We ran r²SCAN+rVV10 on a surface Si atom (bonded to 3 N, and to O of the adsorbate; 1.7 Å below the adsorbate-free surface's top heavy atom) beside reacted O3 (split into O (on N) and O2 (on Si)) on amorphous Si3N4 surface with F and NH densities of 4.3 and 4.3 nm⁻², respectively (adsorbed at an areal density of 0.86/nm²) (remark: one small patch, and a learned potential made the glass; the surface is metastable, as it has a lower form; other products may be lower) and found that its length of the shortest silicon–nitrogen bond is 1.72 Å, its longest Si–N bond length is 1.78 Å and its silicon–oxygen bond distance to the adsorbate is 1.67 Å.